Computed values

crystal	symmetry	system	method	remark	result
rhodium monosilicide	Pnma	Cu_i	PBEsol on r²SCAN geometries	not checked against measurements	dissolution energy of Cu, referenced to bulk Cu 2.00 eV
calcium difluoride	Fm-3m	Pt_Ca	DFT (r2SCAN)	this charge state isn't settled	shortest Pt–Ca separation, defect charge -4 2.73 angstrom; magnitude of the Pt displacement from its lattice site for defect charge -4 1.32 angstrom